Simulation summary

compound, space group, system, functional, remark, result
gaseous RuCl2F2, -, -, ωB97M-V//ωB97X-D3(BJ), -, lowest-energy spin multiplicity 5
amorphous Ta2O5 with a surface OH density of 4.7 nm⁻², -, "surface O atom (bonded to Ta, and to Al of the adsorbate; 1.2 Å below the adsorbate-free surface's top heavy atom) beside the adsorbed product of the step O-H* + AlEt3 → O-AlEt2* + C2H6, coverage 0.79 per nm²", r²SCAN on r²SCAN+rVV10 geometries, "one small patch, and a learned potential made the glass; the surface is metastable, as it has a lower form; the product may have lower forms", "ground-state QTAIM charge of O -1.27 e; O Bader charge (core-hole state, incl. hole charge) -0.77 e"
Ce-doped polar orthorhombic Hf0.5Zr0.5O2 (Pca2₁) with Ce on 12.5% of cation sites, -, "(111) film at 0% biaxial strain, one quasi-random Hf14Zr14Ce4O64 cell, uniform polarization reversal with the polar and spacer layers swapping roles", r²SCAN+rVV10, this method missed its lab check; real films switch at far lower fields, "intrinsic coercive field from the maximum slope of the switching path, forward 10.3 MV/cm; theoretical intrinsic coercivity from the steepest slope of the polarization-reversal path, backward 9.1 MV/cm"
MoN, No. 62, "interstitial germanium (Ge_i) diffusion, axes b < c < a", r²SCAN, -, q_Bader(Ge) at the transition state 0.63 e; local magnetic moment on Ge in the transition state 0 μB; defect relaxation volume in the saddle-point configuration 23.3 Å3; shortest Ge-N interatomic distance at the saddle point 1.75 Å; shortest Ge-Mo interatomic distance at the saddle point 2.22 Å
the gas-phase dissociative ionization e⁻ + AsH(OiPr)2 → As(OiPr)2 + H⁺ + 2 e⁻, -, -, ωB97M-V//ωB97X-D3(BJ), not checked against measurements, 0 K thermochemical threshold energy 16.33 eV
ZnO (space group P6_3mc) doped with 5.9×10²⁰ cm⁻³ of Ca replacing 1.39% of the Zn atoms, -, "periodic array of neutral dopants, at the undoped r2SCAN lattice, no spin-orbit coupling", LAK on r²SCAN geometries, not checked against measurements, "energy shift of the top of the valence band on doping, with the cores of the host atoms lined up -0.003 eV; Bloch spectral weight of the VB edge 98 %; Ca character of the VBM 0.1 %; change in CBM energy due to doping, with the host atom cores as reference 0.041 eV; unfolded spectral weight of the conduction band minimum 98 %; Ca character at the bottom of the conduction band 0.3 %"
non-crystalline Ga-Zn oxide of metal composition Ga:Zn = 2:1, -, "O atom (bonded to 3 Ga; 3.32 Å from the defect) at an O vacancy holding one H (charge -1; as H on metal; the missing O was bonded to 3 Ga; nearest metals Ga at 1.5 Å, Ga at 2.0 Å, Zn at 2.7 Å, Ga at 2.8 Å and Zn at 3.4 Å)", HSE06 on r²SCAN geometries, such values missed their lab check; a learned potential made the glass; metals trap two of the electrons, ¹⁷O NMR quadrupolar coupling parameter C_Q 3.97 MHz
reaction 3 NiCp(NO)(g) + AlCl3(g) → Ni3Al(s) + 6 C2H2(g) + 3 CO(g) + 3/2 N2(g) + 3 HCl(g), -, -, CCSD(T) with measured sublimation enthalpies and rev-vdW-DF2's formation energy of the solid, -, ΔH_298K for the reaction 7.66 eV